DFT results

| Compound | Symmetry | Method | Remark | Formation energy [eV per atom] |
|---|---|---|---|---|
| YTiGe | P4/nmm | DFT (PBEsol) | - | -0.76 |
| monoclinic MgCaTe₄ | P2₁/c | DFT (PBE) | doubtful: it includes the strain energy of another functional's geometry | -0.79 |